the gas-phase oxidative addition RhCl(CO) + SiH2Cl2 → Rh(SiH2Cl)Cl2(CO) by ωB97X-D3(BJ) → q_Hirshfeld(Rh) in the first reactant 0.40 e, separation between the Si and Cl atoms of the second reactant's reacting bond 2.04 Å, Si-Cl Mayer BO (reacting bond, reactant 2) 1.18, q(Si) (Hirshfeld, second reactant) 0.35 e
the gas-phase oxidative addition Rh(CH2CHCH2)(CO) + Si2H6 → Rh(CH2CHCH2)(SiH3)2(CO) by ωB97X-D3(BJ) → q_Hirshfeld(Rh) in the first reactant 0.19 e, bond length r(Si–Si) for the reacting bond of reactant 2 2.33 Å, Mayer bond index of the reacting Si–Si bond of the second reactant 0.95, q_Hirshfeld(Si) at the reaction site in reactant 2 0.2 e
gas-phase oxidative addition of SiH4 to RhCl(PF3) to form RhH(SiH3)Cl(PF3) by ωB97X-D3(BJ) → q_Hirshfeld(Rh) in the first reactant 0.35 e, separation between the Si and H atoms of the second reactant's reacting bond 1.48 Å, Si-H Mayer BO (reacting bond, reactant 2) 0.96, q(Si) (Hirshfeld, second reactant) 0.29 e
gas-phase oxidative addition of SiH2Cl2 to RhCl(CO)2 to form RhH(SiHCl2)Cl(CO)2 by ωB97X-D3(BJ) → q_Hirshfeld(Rh) in the first reactant 0.27 e, separation between the Si and H atoms of the second reactant's reacting bond 1.47 Å, Si-H Mayer BO (reacting bond, reactant 2) 0.94, q(Si) (Hirshfeld, second reactant) 0.35 e
gas-phase oxygen transfer Rh(acac)(CO) + N2O → RhO(acac)(CO) + N2, acac: acetylacetonate by ωB97X-D3(BJ) → q_Hirshfeld(Rh) in the first reactant 0.26 e, separation between the N and O atoms of the second reactant's reacting bond 1.18 Å, N-O Mayer BO (reacting bond, reactant 2) 1.74, q_Hirshfeld(N) at the reaction site in reactant 2 0.22 e
gas-phase oxidative addition of H2 to RhCl(PF3) to form RhH2Cl(PF3) by ωB97X-D3(BJ) → q_Hirshfeld(Rh) in the first reactant 0.35 e, bond length r(H–H) for the reacting bond of reactant 2 0.76 Å, Mayer bond index of the reacting H–H bond of the second reactant 1.00
gas-phase oxidative addition of CH3CH2I to RhCl(PF3)2 to form Rh(C2H5)ClI(PF3)2 by ωB97X-D3(BJ) → q_Hirshfeld(Rh) in the first reactant 0.13 e, separation between the C and I atoms of the second reactant's reacting bond 2.13 Å, C-I Mayer BO (reacting bond, reactant 2) 1.03, q_Hirshfeld(C) at the reaction site in reactant 2 -0.08 e
bimolecular gas-phase O-transfer step from RhCl(CO)2 + N2O to RhOCl(CO)2 + N2 by ωB97X-D3(BJ) → q_Hirshfeld(Rh) in the first reactant 0.27 e, separation between the N and O atoms of the second reactant's reacting bond 1.18 Å, N-O Mayer BO (reacting bond, reactant 2) 1.74, q_Hirshfeld(N) at the reaction site in reactant 2 0.22 e
the gas-phase oxygen transfer RhCl3 + N2O → RhOCl3 + N2 by ωB97X-D3(BJ) (remark: a ground state's spin is unsure) → q_Hirshfeld(Rh) in the first reactant 0.47 e
gas-phase oxidative addition of H2 to RhH(CO)3 to form RhH3(CO)3 by ωB97X-D3(BJ) → q_Hirshfeld(Rh) in the first reactant 0.07 e, bond length r(H–H) for the reacting bond of reactant 2 0.76 Å, Mayer bond index of the reacting H–H bond of the second reactant 1.00
the gas-phase oxidative addition Rh(CH2CHCH2)(CO) + H2O → RhH(CH2CHCH2)(OH)(CO) by ωB97X-D3(BJ) → q_Hirshfeld(Rh) in the first reactant 0.19 e, separation between the O and H atoms of the second reactant's reacting bond 0.96 Å, O-H Mayer BO (reacting bond, reactant 2) 1.00, q(O) (Hirshfeld, second reactant) -0.33 e
the gas-phase oxidative addition RhH(CO)3 + HI → RhH2I(CO)3 by ωB97X-D3(BJ) → q_Hirshfeld(Rh) in the first reactant 0.07 e, separation between the I and H atoms of the second reactant's reacting bond 1.61 Å, I-H Mayer BO (reacting bond, reactant 2) 0.99, q(I) (Hirshfeld, second reactant) -0.06 e
gas-phase oxidative insertion of Rh(acac) into SiH2Cl2 to give RhH(SiHCl2)(acac), acac: acetylacetonate by ωB97X-D3(BJ) (remark: a ground state's spin is unsure) → q_Hirshfeld(Rh) in the first reactant 0.36 e
gas-phase oxidative addition of SiH2Cl2 to Rh(CH2CHCH2)(CO)2 to form RhH(CH2CHCH2)(SiHCl2)(CO)2 by ωB97X-D3(BJ) → q_Hirshfeld(Rh) in the first reactant 0.16 e, separation between the Si and H atoms of the second reactant's reacting bond 1.47 Å, Si-H Mayer BO (reacting bond, reactant 2) 0.94, q(Si) (Hirshfeld, second reactant) 0.35 e
reaction Rh(acac) + HCl → RhH(acac)Cl in the gas phase, acac: acetylacetonate by ωB97X-D3(BJ) (remark: a ground state's spin is unsure) → q_Hirshfeld(Rh) in the first reactant 0.36 e